triclinic Lu$_{2}$O$_{2}$(SO$_{3}$) (P$\bar{1}$) | r2SCAN meta-GGA | cell volume per atom 12.2 Å³ per atom
CsGeI3 (R3m) | rev-vdW-DF2 | formation energy -0.86 eV atom⁻¹
MgScTe2 (R3m) | r2SCAN meta-GGA (remark: the magnetic order is undecided) | largest local moment 0.50 μB | saturation magnetization 0.10 T | magnitude of the spin polarization at the Fermi level 35 % | energy advantage of parallel spin alignment over the best alternative arrangement 4 meV per magnetic atom
K2PtCl6-type potassium hexahydridosilicate, compare: mixture | PBEsol against the same mixture | ΔE vs. competing-phase mixture (PBEsol) -80 meV per atom
cubic Ga$_{4}$SbAs$_{3}$ (P$\bar{4}$3m) | DFT (PBE) | magnetic moment per atom 0.00 Bohr magnetons per atom
hexagonal CsKPt (P6$_{3}$/mmc) | r2SCAN+rVV10 | formation energy 0.02 eV atom⁻¹
TiNbO4 (P-1) | r2SCAN+D4 | magnetic moment per atom 0.00 Bohr magnetons per atom
MnFeO3 (C2) | r2SCAN+U | computed smallest direct band-gap energy E$_{g}$,dir 1.47 eV
rhombohedral Pb$_{2}$Bi$_{4}$Sb$_{2}$Te$_{11}$ (R3m) | HSE06 hybrid DFT | computed band gap 0.83 eV
hexagonal SnS (tin monosulfide) (P6$_{3}$mc) | GW (G0W0@r2SCAN) | computed band gap 2.87 eV [measured: SnS (orthorhombic, Pnma): band gap 1.1 eV (approximate)]
trigonal Ta$_{2}$S$_{3}$ (P$\bar{3}$1m) | r2SCAN meta-GGA | cell volume per atom 18.0 Å³ per atom
orthorhombic V$_{3}$GeC (Cmcm) | r2SCAN meta-GGA | cell volume per atom 11.9 Å³ per atom
KTl5S3 (Cm) | r2SCAN+rVV10 | calculated density 7.27 g/cm3 | E$_{hull}$ (compound itself excluded from the hull) 3 meV per atom | E$_{coh}$ per atom 3.00 eV atom⁻¹
rhombohedral PtSnF$_{6}$ (R$\bar{3}$) | r2SCAN meta-GGA | cell volume per atom 14.3 Å³ per atom
monoclinic FeF$_{2}$ (iron(II) fluoride) (C2/m) | r2SCAN+U | spin polarisation of the current along its most favourable direction 0.0 % | largest altermagnetic band splitting 0.00 eV | mean altermagnetic spin-splitting energy ⟨ΔE⟩ 0.000 eV
cubic copper(II) hexafluorozirconate | r2SCAN meta-GGA (remark: the magnetic order is undecided) | largest local moment 0.82 μB | saturation magnetization 0.09 T | energy advantage of parallel spin alignment over the best alternative arrangement 0.0 meV per magnetic atom
monoclinic K$_{3}$AgAu$_{2}$Bi$_{2}$ (Pm) | r2SCAN+rVV10 | shear modulus μ 8 GPa | Young modulus 20 GPa
KPt2In (I-42d) | r2SCAN meta-GGA | magnetic moment per atom 0.00 Bohr magnetons per atom
trigonal Li$_{2}$PdF$_{6}$ (P$\bar{3}$1m) | r2SCAN+rVV10 | compression modulus 28 GPa
tetragonal In$_{2}$SbAs (P$\bar{4}$m2) | HSE06+D3 | cell volume per atom 30.3 Å³ per atom
tetragonal K$_{2}$CuCoF$_{6}$ (P4$_{2}$/mcm) | r2SCAN+U | largest local moment 2.56 μB | energy advantage of parallel spin alignment over the best alternative arrangement -67 meV per magnetic atom
trigonal LaCm$_{3}$O$_{6}$ (P3m1) | r2SCAN meta-GGA | formation energy -3.54 eV atom⁻¹
orthorhombic CrTiO$_{4}$ (Cmmm) | r2SCAN+rVV10 | computed band gap 0.00 eV
tetragonal ZrSn$_{2}$O$_{6}$ (P4$_{2}$/mnm) | r2SCAN+rVV10 | magnetic moment per atom 0.00 Bohr magnetons per atom
monoclinic SrBiCuOSe$_{2}$ (P2$_{1}$/m) | r2SCAN+rVV10 | cell volume per atom 21.4 Å³ per atom
hexagonal Re$_{3}$Os$_{4}$Pd (P$\bar{6}$m2) | DFT (PBE) | formation energy 0.00 eV atom⁻¹
orthorhombic CaSiB$_{3}$ (Cmmm) | r2SCAN meta-GGA | calculated density 2.59 g/cm3 | E$_{hull}$ (compound itself excluded from the hull) 21 meV per atom | E$_{coh}$ per atom 5.51 eV atom⁻¹ | DOS(E$_{F}$) 0.14 per eV per atom
trigonal BiSeBr (bismuth selenobromide) (P3m1) | r2SCAN+rVV10 | calculated density 6.45 g/cm3 | E$_{hull}$ (compound itself excluded from the hull) 7 meV per atom | E$_{coh}$ per atom 2.87 eV atom⁻¹ [measured: BiSeBr (Pnma): density 6.94 g/cm³ (298 K, X-ray)]
orthorhombic GdCuAu (Pnma) | r2SCAN meta-GGA | calculated density 11.63 g/cm3 | E$_{coh}$ per atom 4.35 eV atom⁻¹ | DOS(E$_{F}$) 0.637 per eV per atom
RbCr5Te4Se4 (C2/m) | r2SCAN meta-GGA | formation energy -0.75 eV atom⁻¹
monoclinic Li$_{9}$BN$_{4}$ (P2/m) | r2SCAN meta-GGA | calculated density 1.59 g/cm3 | E$_{hull}$ (compound itself excluded from the hull) 35 meV per atom | E$_{coh}$ per atom 3.46 eV atom⁻¹
tetragonal K$_{3}$CrO$_{4}$ (potassium hypochromate) (I$\bar{4}$2m) | DFT (PBE) | largest local moment 0.71 μB | saturation magnetization 0.08 T | magnitude of the spin polarization at the Fermi level 100 % | energy advantage of parallel spin alignment over the best alternative arrangement 2 meV per magnetic atom